First-principles data

| Compound | Space group | Method | Result |
|---|---|---|---|
| VLiS₂ | P6₃/mmc, No. 194 | r2SCAN+rVV10 | bulk elastic modulus 67 GPa |
| YCaSi₄ | I4̄m2, No. 119 | r²SCAN | energy width of the hyperbolic regime 0.00 eV; C*_ab 5; CIE 1976 lightness (L*) 78; color coordinate a* 1; CIELAB yellow-blue coordinate b* 5; lowest principal plasma energy 3.05 eV |
| SnAs₃ | Pnnm, No. 58 | r²SCAN | total magnetic moment per atom 0.0 μB/atom |
| BaGeF₆ | R3̄m, No. 166 | HSE | theoretical bandgap 8.6 eV |